DFT results

Ba3Si4P6 (P21/m, No. 11) by r²SCAN+rVV10 → magnetic moment 0.00 μB per atom
Na2Nb4O11 (R3c, No. 161) by r²SCANh → magnetic moment 0.00 μB per atom
Cu2MgSiSe4 (Pmn21) by HSE → magnetic moment 0.00 μB per atom
Nd4HgS2 (Cmcm, No. 63) by r²SCAN (remark: 4f moments left out; the magnetic order is undecided) → magnetic moment 0.12 μB per atom
Cd2SeS (P3m1, No. 156) by HSEsol → magnetic moment 0.00 μB per atom
ErAsTe (Pnma, No. 62) by rev-vdW-DF2 (remark: 4f moments left out) → magnetic moment 0.00 μB per atom
BaPd3Sb2 (C2/m, No. 12) by r²SCAN+rVV10 → magnetic moment 0.00 μB per atom
Ba2HfTiO6 (Fm-3m, No. 225) by HSE → magnetic moment 0.00 μB per atom
Bi12AlO20 (I23) by r²SCAN+rVV10 → magnetic moment 0.00 μB per atom
Zr5BSb3 (P63/mcm, No. 193) by r²SCAN → magnetic moment 0.00 μB per atom
AgAlO2 (P63/mmc, No. 194) by HSE → magnetic moment 0.00 μB per atom
Li3La5Ti6Nb2O26 (P2, No. 3) by r²SCANh → magnetic moment 0.00 μB per atom
Ce3Os (Pnma, No. 62) by r²SCAN → magnetic moment 0.88 μB per atom
SrLa2WO7 (P21/c, No. 14) by HSE → magnetic moment 0.00 μB per atom
FeGa2Al6 (P-1, No. 2) by r²SCAN (remark: the magnetic order is undecided) → magnetic moment 0.00 μB per atom
AuSe4S2Br2 (P-1, No. 2) by rev-vdW-DF2 → magnetic moment 0.00 μB per atom
CaGaP (Pnma, No. 62) by r²SCAN → magnetic moment 0.00 μB per atom
chalcopyrite AgAlTe2 by r²SCANh → magnetic moment 0.00 μB per atom
Sc6TcBi2 (P-62m) by r²SCAN → magnetic moment 0.00 μB per atom
Fe5Al3 (Im-3m, No. 229) by r²SCAN → magnetic moment 1.50 μB per atom
HgSnS (P21/m) by HSE → magnetic moment 0.00 μB per atom
Cs3AuSi4 (Pmmn, No. 59) by r²SCAN → magnetic moment 0.00 μB per atom
B2 TbSb by r²SCAN (remark: 4f moments left out) → magnetic moment 0.00 μB per atom
LaAgZnAs2 (P3m1) by HSE → magnetic moment 0.00 μB per atom